Simulation summary

According to r2SCAN+rVV10, the band of the antisymmetric deformation of CH3 bonded to N (mixed with the antisymmetric deformation of CH3 bonded to C; scissor of CH2 bonded to C and N; 5 modes per cell) at the reacting site before the step N-Hf(NH2)(NEtMe)2* + NH3 → N-Hf(NH2)2(NEtMe)* + HNEtMe (earlier: Hf(NEtMe)4 binds at N-H and loses NEtMe as HNEtMe, then NH3 replaces the grafted group's NEtMe with NH2, releasing HNEtMe) on β-Si₃N₄(0001) with surface densities of 6.0 nm⁻² for NH₂ and 6.0 nm⁻² for NH (cell area 1.5 nm²) (remark: such values missed their lab check in r2SCAN+rVV10) has a lowest harmonic frequency in the band of 1460 cm^-1 and an ω_harm (highest mode of the band) of 1495 cm^-1. According to r2SCAN+rVV10, the band of the antisymmetric deformation of CH3 bonded to Sn (6 modes per cell) at the reacting site before the step O-SnMe3* + H2O → O-SnMe2(OH)* + CH4 (earlier: SnMe4 binds at O-H and loses Me as CH4) on amorphous InGaZnO4 with 6.9 OH per nm² (1.2 nm² cell) (remark: such values missed their lab check in r2SCAN+rVV10; one small patch, and a learned potential made the glass) has a lowest harmonic frequency in the band of 1429 cm^-1, an ω_harm (highest mode of the band) of 1458 cm^-1, a harmonic infrared absorption frequency for surface-normal polarisation of 1448 cm^-1 and a harmonic IR band position for light polarized parallel to the surface of 1436 cm^-1. According to r2SCAN+rVV10, the band of the antisymmetric deformation of CH3 bonded to N (2 modes per cell) at the reacting site after the step NMe2* → MeN=CH2* + H* (earlier: NMe2 is adsorbed alone) on adsorbate-free Mo(110) (cell area 1.1 nm²) (remark: such values missed their lab check in r2SCAN+rVV10; the product may have lower forms) has a lowest harmonic frequency in the band of 1457 cm^-1 and an ω_harm (highest mode of the band) of 1472 cm^-1.